Computed values

[PET-MAD-S 1.6 (machine-learned potential)] GeCN2O (space group #4), +0.75% shear deformation between [100] and [010]: ΔE vs. the undeformed cell = 0.204 meV atom⁻¹, shear component of the stress tensor = 0.880 GPa
[DFT (LDA)] NaZrS2 (space group #160): single-crystal elastic constant C13 = 40.83 GPa, single-crystal elastic constant C33 = 123.1 GPa, single-crystal elastic constant C44 = 30.55 GPa, Poisson's ratio (Voigt–Reuss–Hill average) = 0.276, longitudinal wave velocity of the polycrystalline aggregate = 5.614 km s⁻¹, transverse acoustic velocity vT in polycrystalline form = 3.124 km s⁻¹
[GFN1-xTB (tight binding)] Si2CGe (space group #156): V/N = 16.6 Å3/atom
[DFT-PBEsol] BSbO4 (space group #141): lowest ω_opt(Γ) (< 0 if imaginary) = 132.0 1/cm, mean electronic dielectric constant ε∞ = 4.556, isotropically averaged refractive index n(λ → ∞) = 2.135, double refraction (ne − no) = -0.051
[rVV10] ZnSiN2 (space group P-6m2): near-Fermi-level density of states (DOS, window half-width ≈ 0.2 eV) = 0.310 states/eV per atom, Fermi-surface average of vF = 4.397 10⁵ m/s, G_VRH = 17.09 GPa, E_Hill = 48.66 GPa, single-crystal elastic constant C11 = 296.0 GPa, single-crystal elastic constant C12 = 292.0 GPa
[DFT (LDA)] Na2VNbO6 (space group #225) (remark: doubtful): direction-averaged hole mass mh (harmonic mean) = 1.566 m_e
[MACE-MPA-0 (machine-learned potential)] MgAu2P (space group #63) (remark: doubtful: it relaxed to a cell whose proportions differ from the given one's by over 8%): ΘD (elastic) = 170.8 K
[DFT-PBE] Mg4ZnO5 (space group R-3m): formation enthalpy = -2.40 eV/atom
[MACE-MPA-0 (machine-learned potential)] HfTiNb2N4 (space group #10), -0.75% biaxial strain parallel to (001): V/N = 10.8 Å3/atom
[DFT-PBEsol] Ag2PbAsI (space group #156), biaxially strained by +1.5% in the (0001) plane, cell otherwise fixed: lowest ω_opt(Γ) (< 0 if imaginary) = 20.35 1/cm
[PBE0@PBE] B2Nb2SO7 (space group #8), -3% biaxial strain parallel to (010): theoretical minimum direct band gap = 3.199 eV
[DFT-r2SCAN] As2Se3 (arsenic triselenide), 2D slab (remark: doubtful: it relaxed to a cell whose proportions differ from the given one's by over 8%): E_vac − E_VBM = 5.74 eV
[SevenNet-l3i5 (machine-learned potential)] BaCO3 (space group Pnma): formation enthalpy = -2.30 eV/atom; vs measured: formation enthalpy = -1216.3 kJ/mol (witherite, 298 K)
[DFT-r2SCAN] V2Se3Te, 2D slab: largest local magnetic moment (spin contribution) = 1.206 μ_B
[DFT-PBE] HfMoO5 (space group Pm), +3% biaxial strain in the (001) plane: V/N = 14.7 Å3/atom
[DFT-HSE06] WSSe, 2D slab (remark: doubtful): electron affinity (EA) = 3.06 eV